DFT results

r2SCAN gives orthorhombic PaCo (space group Cmcm) a calculated E$_{g}$ of 0.00 eV.
r2SCAN predicts that orthorhombic BaSc$_{8}$Sn$_{2}$Te$_{8}$ (space group Pmma) has a volume of 29.4 Å3/atom.
r2SCAN gives the (210) surface plane of cubic Mn$_{8}$CoNi$_{3}$Al$_{4}$ (space group P$\bar{4}$3m) a γ$_{surf}$ of 1.98 J m-2.
r2SCAN gives cubic Ni$_{6}$TlInN$_{2}$ (space group Fm$\bar{3}$m) a bulk elastic modulus of 199 GPa.
r2SCAN predicts that monoclinic Sr$_{3}$PdO$_{4}$ (space group P2/m) has a mass per unit volume of 5.70 g/cc, an E$_{hull}$ (compound itself excluded from the hull) of 46 meV/atom and a cohesive energy of 5.02 eV per atom.
HSE06 gives rhombohedral boron nitride (space group R3m) a calculated E$_{g}$ of 7.01 eV. When BN (hexagonal, P63/mmc) is measured, the band gap is 6.5 eV (approximate).
r2SCAN0 predicts that ScNb3O6 (space group P6322) has a total magnetic moment per atom of 0.00 μB/atom.
r2SCAN gives cubic La$_{3}$AsTe$_{3}$ (space group P2$_{1}$3) a total magnetic moment per atom of 0.00 μB/atom.
HSE06 predicts that triclinic La$_{3}$ThW$_{6}$O$_{24}$ (space group P1) (spin-unpolarized) has a calculated E$_{g}$ of 2.07 eV.
r2SCAN predicts that the (001) surface plane of tetragonal LiCuNi$_{8}$Co$_{8}$Ga$_{6}$O$_{32}$ (space group P$\bar{4}$m2) (slab: large) has a r2SCAN-calculated adsorption energy E$_{ads}$ for OH of 0.49 eV.
a learned potential, on slabs that it relaxed and DFT didn't gives cubic Mg$_{3}$Ir$_{8}$Ge$_{4}$ (space group Pm$\bar{3}$m) an area-weighted surface energy of the Wulff shape (MLIP-relaxed slabs, no DFT relaxation) of 1.98 J m-2, a percentage area of the dominant form in the equilibrium habit, from slabs optimised with a machine-learned interatomic potential and not DFT of 53 %, a Wulff shape flatness (MLIP-relaxed slabs, no DFT relaxation) of 1, an equilibrium morphology elongation (slabs optimised with an ML potential, not with DFT) of 1 and a Wulff shape sphericity (MLIP-relaxed slabs, no DFT relaxation) of 0.96.
HSE06 gives wurtz-stannite Cu$_{2}$FeSiS$_{4}$ a calculated E$_{g}$ of 2.51 eV.
r2SCAN predicts that the (30$\bar{3}$1) surface plane of hexagonal Pd$_{3}$Ga (space group P6$_{3}$/mmc) has a γ$_{surf}$ of 1.36 J m-2.
r2SCAN+U gives cubic trinickel tellurate (space group Ia$\bar{3}$) a total magnetic moment per atom of 0.00 μB/atom.
HSE06 predicts that monoclinic ScInAl$_{2}$O$_{6}$ (space group P2$_{1}$/m) has a calculated E$_{g}$ of 5.50 eV.
r2SCAN gives hexagonal HfNb$_{3}$S$_{6}$ (space group P6$_{3}$22) a maximum local magnetic moment of 0.27 μ_B, a saturation magnetic polarisation J$_{s}$ of 0.06 T and an absolute spin polarisation at the Fermi level of 71 %.